First-principles data

Within r2SCAN+rVV10, Ba3GaO (space group No. 221) is found to have a reflectance dip wavelength of 420 nm and a reflectance at the local minimum of the reflection spectrum of 29 %.
RbAg3Cd4F12 (space group No. 204) was studied in hybrid DFT (HSE06), where its calculated Eg equals 3.0 eV.